Q: What does r2SCAN give for a Ga atom (bonded to 4 O at 1.79 to 1.90 Å) in a-InGaZnO4 (cooling rate 270 K/ps) (defect-free, melt-quenched sample 3) (remark: such values missed their lab check; a learned potential made the glass; the sign means little, as η is near 1)?
A: The ⁷¹Ga quadrupole coupling C_Q (eQV_zz/h) is -17.1 MHz and the asymmetry parameter η of the electric field gradient tensor is 0.94.

Q: What does HSE06 on r2SCAN geometries give for a Ga atom (bonded to 5 O; 3.86 Å from the defect) at an O vacancy (charge 0; the missing O was bonded to 3 Ga; nearest metals Ga at 1.5 Å, Ga at 1.7 Å, Ga at 2.0 Å, Ga at 2.8 Å and Ga at 3.1 Å) in a-Ga2O3 (remark: such values missed their lab check; a learned potential made the glass; the sign means little, as η is near 1)?
A: The ⁷¹Ga quadrupole coupling C_Q (eQV_zz/h) is -14.4 MHz.